First-principles data

We ran HSE06 on SnTaBa2O6 (P4/mmm, #123) (-0.75% [110] uniaxial strain) and found that its V/N is 14.4 Å³/atom.
When WRu3AlGa (I4/mmm) is calculated with PBEsol, the V/N is 13.7 Å³/atom.